First-principles data

Within r²SCAN, LaYPt2Si2 (P-3m1) is found to have an electron occupation of the 5d subshell per lanthanum atom of 2.0, a centroid of the occupied La 5d PDOS (E$_{F}$ = 0) of -2.45 eV, an electron occupation of the 4f subshell per lanthanum atom of 0.2, a centroid of the occupied La 4f PDOS (E$_{F}$ = 0) of -1.81 eV, an electron occupation of the 4d subshell per yttrium atom of 1.9 and a centroid of the occupied Y 4d PDOS (E$_{F}$ = 0) of -2.74 eV.

K$_{4}$(H$_{6}$TeO$_{6}$)(P$_{4}$O$_{12}$)·2H$_{2}$O (No. 15) was studied in r²SCAN, where its electron occupation of the 3p subshell per potassium atom equals 6.0, its occupied K 3p band centre relative to the VBM equals -10.45 eV, its electron occupation of the 1s subshell per hydrogen atom equals 0.3, its occupied H 1s band centre relative to the VBM equals -5.94 eV, its electron occupation of the 3p subshell per phosphorus atom equals 1.2 and its occupied P 3p band centre relative to the VBM equals -5.23 eV.

Neptunium-237 Mössbauer spectra of Th$_{2}$NpN$_{5}$ (No. 15) was studied in r²SCAN, where its neptunium isomer shift referenced to NpAl$_{2}$ equals -65 mm/s.

NaPu4O12 (P-1) was studied in r2SCAN+U, where its mean atomic volume equals 16.3 Å³/atom.

Co7Ni2 (P-31m) was studied in r²SCAN, where its magnetic moment at the Ni site equals 0.73 μ_B.

Within r²SCAN, Ni$_{3}$Cu$_{2}$Zn$_{2}$ (No. 12) is found to have a perceptual lightness L* of 83, an a* value of 0.00, a CIE 1976 b* coordinate of 5 and a CIELAB chroma of 5.

CaLaInGa (No. 216) was studied in r²SCAN, where its nearest-neighbour Ca–Ga distance equals 3.31 angstrom and its nearest-neighbour La–In distance equals 3.31 angstrom.

Within r²SCAN, LaPdPtSi$_{2}$ (No. 129) is found to have an electron occupation of the 5d subshell per platinum atom of 8.9, a centroid of the occupied Pt 5d PDOS (E$_{F}$ = 0) of -4.47 eV, an electron occupation of the 3p subshell per silicon atom of 2.8 and a centroid of the occupied Si 3p PDOS (E$_{F}$ = 0) of -3.58 eV.

Within r²SCAN, Lu2AlSi2 (Immm) is found to have an average net Bader charge per Lu atom of 1.47 e, an average net Bader charge per Al atom of 0.88 e and an average net Bader charge per Si atom of -1.91 e.

Within r²SCAN, Sr$_{2}$In$_{3}$ (No. 43) is found to have a width of the hyperbolic region of 0.00 eV and a mean ε2 over 800–2500 nm (interband only, no Drude term) of 38.

Within r²SCAN, CsMnTiS3 (P-1) is found to have an effective valence band density of states (300 K) of 4.2e+20 per cm³, a VB1–VB2 splitting in the spin channel of the VBM of 0.07 eV and an energy separation between the spin-up and spin-down valence-band maxima of 0.05 eV.

Within r²SCAN, Pd$_{2}$Cu$_{3}$Ga$_{8}$ (No. 65) is found to have an electron occupation of the 4d subshell per palladium atom of 9.2, a centroid of the occupied Pd 4d PDOS (E$_{F}$ = 0) of -4.06 eV, an electron occupation of the 3d subshell per copper atom of 9.7, a centroid of the occupied Cu 3d PDOS (E$_{F}$ = 0) of -3.82 eV, an electron occupation of the 4s subshell per gallium atom of 1.1 and a centroid of the occupied Ga 4s PDOS (E$_{F}$ = 0) of -6.74 eV.

HfPd$_{6}$Te (No. 123) was studied in r²SCAN, where its average net Bader charge per Hf atom equals 1.87 e, its average net Bader charge per Pd atom equals -0.34 e and its average net Bader charge per Te atom equals 0.17 e.

Within r²SCAN, Ba$_{4}$LaPt$_{3}$O$_{12}$ (No. 12) is found to have a Ba 5d partial density of states at the Fermi level per eV per Ba atom of 0.061, a La 5d partial density of states at the Fermi level per eV per La atom of 0.031, a La 4f partial density of states at the Fermi level per eV per La atom of 0.038, a Pt 5d partial density of states at the Fermi level per eV per Pt atom of 1.08 and an O 2p partial density of states at the Fermi level per eV per O atom of 0.38.

AuSc$_{6}$Se$_{3}$S$_{2}$ (No. 12) was studied in r²SCAN, where its perceptual lightness L* equals 75, its a* value equals 1, its CIE 1976 b* coordinate equals 13 and its CIELAB chroma equals 13.

Within r²SCAN, antiperovskite Mn3CuN (Pm-3m) is found to have a magnetic moment at the Mn site of 3.18 μ_B, a magnetic moment at the Cu site of 0.05 μ_B and a magnetic moment at the N site of -0.06 μ_B. Experiment gives Mn3CuN (tetragonal, P4/mmm) an ordered moment of 2.85 μB (for Mn, Mn I and II sites, approximate).

Within r2SCAN+U, MnGa$_{2}$WO$_{8}$ (No. 65) is found to have an electron occupation of the 5d subshell per tungsten atom of 2.9, an occupied W 5d band centre relative to the VBM of -4.98 eV, an electron occupation of the 2p subshell per oxygen atom of 4.9 and an occupied O 2p band centre relative to the VBM of -3.04 eV.

Y$_{3}$Au$_{2}$Cd$_{3}$ (No. 189) was studied in r²SCAN, where its zz component of the Y electric-field-gradient tensor in its principal axis system equals 5.93 ×10²¹ V/m², its EFG asymmetry (Y) equals 0.58, its zz component of the Cd electric-field-gradient tensor in its principal axis system equals 8.95 ×10²¹ V/m² and its EFG asymmetry (Cd) equals 0.73.

Within r²SCAN, Na$_{3}$Cr$_{2}$PuS$_{6}$ (No. 12) is found to have an average Bader volume of Na of 9.2 Å³, an average Bader volume of Cr of 10.2 Å³, an average Bader volume of Pu of 19.5 Å³ and an average Bader volume of S of 28.3 Å³.

Within r2SCAN+rVV10, Sc$_{4}$ZrSb$_{5}$ (No. 71) is found to have an Im ε$_{inter}$ at ħω = 0.5 eV of 29, an Im ε$_{inter}$ at ħω = 0.75 eV of 14, an Im ε$_{inter}$ at ħω = 1 eV of 12, an Im ε$_{inter}$ at ħω = 1.25 eV of 12, an Im ε$_{inter}$ at ħω = 1.5 eV of 12 and an Im ε$_{inter}$ at ħω = 2 eV of 15.

Ba4Ge5Si2 (P2/m) was studied in r²SCAN, where its bare intraband plasma frequency ħω_p equals 2.43 eV, its smallest principal value of unscreened ħω_p equals 2.19 eV, its energy of the lowest plasmon mode equals 11.30 eV, its solar-weighted absorptance of an optically thick sample equals 52 %, its luminous transmittance of a 10 nm thick film equals 32 % and its width of the hyperbolic region equals 0.00 eV.

C₁₂H₁₄AgN₇O₃ (C2/c, No. 15) was studied in r2SCAN+rVV10, where its electron occupation of the 4d subshell per silver atom equals 9.8, its occupied Ag 4d band centre relative to the VBM equals -2.26 eV, its electron occupation of the 2p subshell per carbon atom equals 2.6, its occupied C 2p band centre relative to the VBM equals -5.96 eV, its electron occupation of the 2p subshell per oxygen atom equals 4.5 and its occupied O 2p band centre relative to the VBM equals -3.64 eV.

Zr$_{2}$AuAl (No. 139) was studied in r²SCAN, where its g(E$_{F}$) equals 0.90 per eV per atom.

TbReB$_{4}$ (No. 55) was studied in r²SCAN, where its real permittivity ε′ at 633 nm equals 8.1 and its imaginary part of the dielectric function at 633 nm equals 16.